According to PBEsol, cubic CoFe₂Si (Fm3̄m) has an electronic DOS in a window of about ±0.2 eV centered on the Fermi energy of 1.167 states/eV per atom, a Fermi-surface average of vF of 2.077 10⁵ m/s, a spin polarisation of the electronic states near the Fermi level of -66.47 % and a largest local magnetic moment (spin contribution) of 1.666 Bohr magnetons.
At the r2SCAN level, trigonal Zr₂VS₂Se₄ (P3m1) shows an electronic DOS in a window of about ±0.2 eV centered on the Fermi energy of 0.251 states/eV per atom, a spin polarisation of the electronic states near the Fermi level of 73.84 % and a largest local magnetic moment (spin contribution) of 1.456 Bohr magnetons.
At the LDA level, orthorhombic Mo₄RuPt₂Ni (Amm2) shows an electronic DOS in a window of about ±0.2 eV centered on the Fermi energy of 0.999 states/eV per atom.
According to r2SCAN, trigonal BaSi2 (P-3m1) (-1% uniaxial strain along [1-100]) has an electronic DOS in a window of about ±0.2 eV centered on the Fermi energy of 0.282 states/eV per atom, a Fermi-surface average of vF of 5.760 10⁵ m/s, an energy difference ΔE with respect to the unstrained lattice of 0.712 meV/atom and a σ_uniaxial (tensile > 0) of -0.928 GPa.
According to LDA, hexagonal Ti₃Sn (uniaxial strain ε = +0.75% along [0001]) (remark: doubtful: the average over energy may be far from the value at the Fermi level itself, and can even change the other way) has an electronic DOS in a window of about ±0.2 eV centered on the Fermi energy of 1.141 states/eV per atom.
At the PBEsol level, trigonal RuIr₄Ni₅ (P3m1) shows an electronic DOS in a window of about ±0.2 eV centered on the Fermi energy of 1.535 states/eV per atom, a spin polarisation of the electronic states near the Fermi level of -26.73 % and a largest local magnetic moment (spin contribution) of 0.684 Bohr magnetons.
According to vdW-DF3-opt2, orthorhombic Ag₃Pd₃InSb (Imm2) (+2.4% biaxial strain parallel to (010), zero out-of-plane strain) has an electronic DOS in a window of about ±0.2 eV centered on the Fermi energy of 0.392 states/eV per atom.
At the r2SCAN level, orthorhombic PbSe (Amm2) (at the lattice parameters of PbS) shows an electronic DOS in a window of about ±0.2 eV centered on the Fermi energy of 0.026 states/eV per atom.
According to PBEsol, FePtAgCu (I-4m2) has an electronic DOS in a window of about ±0.2 eV centered on the Fermi energy of 0.818 states/eV per atom, a Fermi-surface average of vF of 2.629 10⁵ m/s, a spin polarisation of the electronic states near the Fermi level of -69.21 %, a largest local magnetic moment (spin contribution) of 3.017 Bohr magnetons, a K_MCA (> 0 for an easy axis) of -0.763 MJ/m³ and an orbital magnetic moment of the most magnetic element of 0.067 Bohr magnetons.
According to HSE06, cubic Hf₃Sn (Pm3̄m) has an electronic DOS in a window of about ±0.2 eV centered on the Fermi energy of 0.526 states/eV per atom and a Fermi-surface average of vF of 3.863 10⁵ m/s.
At the PBEsol level, MgSc2Ge2 (P4/mbm) (+1.5% shear strain between [001] and [110]) shows an electronic DOS in a window of about ±0.2 eV centered on the Fermi energy of 0.347 states/eV per atom, an energy difference ΔE with respect to the unstrained lattice of 1.087 meV/atom and a σ_shear of 1.233 GPa.
According to MS-B86bl, tetragonal Ti₄CrMoPt₂ (P4/mmm) (remark: doubtful: the cells may be in different spin or electronic states, so their differences needn't come from the stated change) has an electronic DOS in a window of about ±0.2 eV centered on the Fermi energy of 0.707 states/eV per atom.
According to r2SCAN, tetragonal CoAlSn (I4mm) has an electronic DOS in a window of about ±0.2 eV centered on the Fermi energy of 0.455 states/eV per atom and a Fermi-surface average of vF of 4.932 10⁵ m/s.
At the BLYP level, CaFeIrGe2 (I-4m2) shows an electronic DOS in a window of about ±0.2 eV centered on the Fermi energy of 0.674 states/eV per atom, a spin polarisation of the electronic states near the Fermi level of -54.13 % and a largest local magnetic moment (spin contribution) of 1.033 Bohr magnetons.
At the SOGGA level, Y2Co4Si3P (P4mm) (spins alternating (101) planes) shows an electronic DOS in a window of about ±0.2 eV centered on the Fermi energy of 0.656 states/eV per atom, a largest local magnetic moment (spin contribution) of 0.000 Bohr magnetons and a ΔE vs. the FM-initialized calculation of 1.25 meV per Co atom.
At the WC level, ZrNiGa (P-62m) shows an electronic DOS in a window of about ±0.2 eV centered on the Fermi energy of 0.412 states/eV per atom.